Computed values

We ran r2SCAN+rVV10 on the reaction Br(g) → Br(surface) on Br adsorbed on clean Cu(110), coverage 8.4 nm⁻² (0.72 nm² cell) (remark: this method missed its lab check) and found that its average ΔE of reaction over the coverage range from zero to the present coverage is -3.28 eV.

When the reaction H(surface) + HCl(g) → Cl(surface) + H2(g) on H-terminated Si(111) (one H per top Si atom) with 5.2 H per nm² replaced by Cl (1.15 nm² cell) is calculated with RPBE//r2SCAN+rVV10 (remark: r2SCAN+rVV10 missed its lab check on metals), the average ΔE of reaction over the coverage range from zero to the present coverage is -0.58 eV and the mean reaction energy between 2.6 nm⁻² and this coverage is -0.51 eV.

When the reaction 1/2 Cl2(g) → Cl(surface) on initially unpassivated GaAs(110) with chlorine adsorbed to an areal density of 1.5 atoms/nm² (1.35 nm² cell) is calculated with rev-vdW-DF2//r2SCAN+rVV10 (remark: r2SCAN+rVV10 missed its lab check on metals), the average ΔE of reaction over the coverage range from zero to the present coverage is -1.55 eV.

When the reaction O(surface) + 2 HBr(g) → 2 Br(surface) + H2O(g) on initially bare (110)-oriented rutile TiO2 after replacement of 2.6 × 10¹⁴ O atoms/cm² with 2 Br per atom removed (1.15 nm² cell) is calculated with RPA@PBEsol//r2SCAN+rVV10 (remark: not checked against measurements; a rebuilt layer, which a real surface needn't reach; sensitive to the slab's thickness), the average ΔE of reaction over the coverage range from zero to the present coverage is -0.93 eV.

When the reaction HCl(g) → Cl(surface) + 1/2 H2(g) on Cl adsorbed on clean Ru(0001), coverage 7.9 nm⁻² (0.76 nm² cell) is calculated with RPBE//r2SCAN+rVV10 (remark: r2SCAN+rVV10 missed its lab check), the average ΔE of reaction over the coverage range from zero to the present coverage is -0.76 eV.

When the reaction O(g) → O(surface) on monolayer MoS2 with 0.7 × 10¹⁴ cm⁻² of adsorbed oxygen (1.40 nm² cell) is calculated with r2SCAN+rVV10 (remark: not checked against measurements), the average ΔE of reaction over the coverage range from zero to the present coverage is -3.39 eV.

We ran HSE06//r2SCAN+rVV10 on the reaction OH(surface) + HBr(g) → Br(surface) + H2O(g) on rearranged form of amorphous InGaZnO4 with OH, after replacing 6.9 OH per nm² by Br (1.16 nm² cell) (remark: not checked against measurements; a rebuilt layer, which a real surface needn't reach; one patch of a glass that a learned potential made) and found that its average ΔE of reaction over the coverage range from zero to the present coverage is -0.49 eV and its mean reaction energy between 5.2 nm⁻² and this coverage is -0.08 eV.

When the reaction N(surface) + 3 HCl(g) → 3 Cl(surface) + NH3(g) on initially bare β-Si3N4(10-10) surface after substitution of 3 Cl for each of 0.8 N atoms per nm² (1.32 nm² cell) is calculated with r2SCAN+rVV10 (remark: not checked against measurements; a rebuilt layer, which a real surface needn't reach), the average ΔE of reaction over the coverage range from zero to the present coverage is -7.26 eV.

When the reaction H(g) → H(surface) on H adsorbed on clean Pt(111), coverage 22.5 nm⁻² (0.80 nm² cell) is calculated with r2SCAN+rVV10 (remark: this method missed its lab check; a rebuilt layer, which a real surface needn't reach; r2SCAN+rVV10's magnetism here may be an artefact), the average ΔE of reaction over the coverage range from zero to the present coverage is -2.71 eV.

We ran rev-vdW-DF2//r2SCAN+rVV10 on the reaction 1/2 N2(g) → N(surface) on initially bare Ni(100), after adsorbing 8.3 N per nm² (0.96 nm² cell) (remark: r2SCAN+rVV10 missed its lab check; its electronic state is in doubt) and found that its average ΔE of reaction over the coverage range from zero to the present coverage is -0.90 eV and its mean reaction energy between 4.2 nm⁻² and this coverage is -0.68 eV.

We ran HSE06//r2SCAN+rVV10 on the reaction HF(g) → HF(surface, split or whole) on α-quartz SiO2(0001) slab with 1.4 HF adsorbed per nm² of its initially bare, Si–O–Si-bridged face (1.44 nm² cell) (remark: not checked against measurements; a rebuilt layer, which a real surface needn't reach) and found that its average ΔE of reaction over the coverage range from zero to the present coverage is -1.24 eV and its mean reaction energy between 0.7 nm⁻² and this coverage is -1.23 eV.

When the reaction 1/2 N2(g) → N(surface) on initially bare Al(111), after adsorbing 1.2 N per nm² (0.83 nm² cell) is calculated with r2SCAN+rVV10 (remark: this method missed its lab check; a rebuilt layer, which a real surface needn't reach), the average ΔE of reaction over the coverage range from zero to the present coverage is -1.41 eV.

When the reaction HF(g) → HF(surface, split or whole) on initially bare wurtzite ZnO(10-10), after adsorbing 0.7 HF per nm² (1.34 nm² cell) is calculated with RPBE//r2SCAN+rVV10 (remark: not checked against measurements), the average ΔE of reaction over the coverage range from zero to the present coverage is -1.09 eV.

When the reaction O(surface) + H2S(g) → S(surface) + H2O(g) on initially bare (-111)-oriented monoclinic HfO2 with 6.9 × 10¹⁴ S atoms/cm² incorporated in place of O (1.31 nm² cell) is calculated with rev-vdW-DF2//r2SCAN+rVV10 (remark: not checked against measurements; a rebuilt layer, which a real surface needn't reach), the average ΔE of reaction over the coverage range from zero to the present coverage is 0.31 eV and the mean reaction energy between 5.3 nm⁻² and this coverage is 0.70 eV.

We ran rev-vdW-DF2//r2SCAN+rVV10 on the reaction HCl(g) → HCl(surface, split or whole) on pristine AlN(10-10) after adsorption of 2.2 HCl/nm² (0.93 nm² cell) (remark: not checked against measurements) and found that its average ΔE of reaction over the coverage range from zero to the present coverage is -3.44 eV and its mean reaction energy between 1.1 nm⁻² and this coverage is -3.66 eV.

When the reaction OH(surface) + HF(g) → F(surface) + H2O(g) on 4H-SiC(0001), with one OH on each top Si atom, after replacing 3.1 OH per nm² by F (0.98 nm² cell) is calculated with rev-vdW-DF2//r2SCAN+rVV10 (remark: r2SCAN+rVV10 missed its lab check on metals; on the hexagonally stacked one of this polytype's two terraces; the starting surface has a lower form), the average ΔE of reaction over the coverage range from zero to the present coverage is -0.20 eV and the mean reaction energy between 1.0 nm⁻² and this coverage is -0.24 eV.